Simulation summary

r2SCAN+D4 predicts that Ga2NH2Cl4 (P1) has a density of 2.75 g/cm3 and an energy relative to competing phases of 33 meV atom⁻¹. r2SCAN+rVV10 predicts that Nb2Rb2OSe5 (P21) has a density of 4.34 g/cm3, an energy relative to competing phases of 66 meV atom⁻¹ and an E_coh of 4.51 eV per atom. r2SCAN+U gives NiKO2 (I-42d) a density of 3.63 g/cm3. r2SCAN meta-GGA gives ScCuBe2 (Cmcm) a density of 4.11 g/cm3, an E_coh of 4.00 eV per atom and a Fermi-level density of states of 0.53 per eV per atom. r2SCAN meta-GGA predicts that TiSb2O5 (Pbcn) has a density of 5.36 g/cm3, an energy relative to competing phases of 93 meV atom⁻¹ and an E_coh of 5.03 eV per atom. r2SCAN meta-GGA predicts that Pd2Mg2Sr (I4/mmm) has a density of 5.24 g/cm3, an energy relative to competing phases of 29 meV atom⁻¹, an E_coh of 3.26 eV per atom and a Fermi-level density of states of 0.35 per eV per atom. r2SCAN+rVV10 predicts that LiMgZn3P3 (Cm) has a density of 3.82 g/cm3, an energy relative to competing phases of 41 meV atom⁻¹ and an E_coh of 2.89 eV per atom. optB86b-vdW gives ZrBrCl2 (Cmcm) a density of 3.63 g/cm3, an energy relative to competing phases of 10 meV atom⁻¹ and a Fermi-level density of states of 0.30 per eV per atom.